[ωB97X-D3(BJ)] transition state of the gas-phase ligand exchange Ir(acac)(CO)2 + BCl3 → IrCl(CO)2 + BCl2OC(CH3)(CHC(CH3)(O)), singlet path, step 2 of 2; acac: acetylacetonate: absolute value of the imaginary frequency = 46 cm⁻¹, Hirshfeld charge of the first reactant fragment = 0.22 e
[DFT-r2SCAN] alpha-Ti in #194, v_{Ti}-Si_{Ti} associate, in the lowest-energy configuration along its migration path: local moment of the impurity atom = 0.0 μ_B, defect-induced change in total magnetic moment = 0.9 μ_B
[DFT (LDA)] a parallel bilayer of MoS2 in AbA BcB stacking, at +1% biaxial strain, sites lettered from the bottom, anions in capitals (remark: not checked against measurements): VBM energy with the top-side vacuum level set to zero = -5.574 eV, E_CBM − E_vac (top side) = -4.556 eV
[RPBE] single ruthenium adatom on ruthenium (0001) with cobalt on a quarter of the top-layer lattice sites (remark: not checked against measurements; the added element's arrangement is assumed): hopping barrier along the easiest diffusion direction = 0.581 eV